HISS gives oxygen vacancy near the a-Al<sub>2</sub>O<sub>3</sub>/a-SiO<sub>2</sub> interface (0.9 Å into the amorphous SiO2 from interface 1, total charge 0, reaction: Si-Si + a free H atom → Si• + H-Si, or a bridge of H) (remark: one path at one site in one model; the reactants have a lower arrangement; not checked against measurements) an energy of the initial state relative to the neutral site alone and an isolated H atom of 0.00 eV.